| Compound | Case | Functional | Remark | Lattice constant a [Å] | Lattice constant b [Å] | Lattice constant c [Å] | Volume per formula unit [Å³] | Mean bond angle at the anions that join octahedra [degrees] | Largest deviation of a cell angle from 90° [degrees] |
|---|---|---|---|---|---|---|---|---|---|
| perovskite-phase SrHfO₃ with 1 aluminum and 1 tantalum co-substituted for hafnium in every 8 formula units | lowest arrangement found, stress-free, space group P-1, pseudocubic axes a ≤ b ≤ c | PBEsol | not checked against measurements | 4.024 | 4.026 | 4.035 | 65.37 | 161.3 | 0.1 |